r2SCAN on HSE06 geometries run on GaN, Mg at the Ga position paired with Mg at the Ga position (Mg_Ga–Mg_Ga), charge -1, spin 1/2, about Cs symmetry, nucleus: Ga with 4 N at 1.91 to 1.96 Å, 3.7 Å from the atom with the most spin, mean of 2 alike (remark: the isotropic part lacks core polarization; in a test radical the isotropic part was over 25% off the all-electron value) finished: Fermi contact term for ⁶⁹Ga = -13.1 MHz, anisotropic part (A∥ − a_iso)/2 of the ⁶⁹Ga hyperfine interaction = 0.27 MHz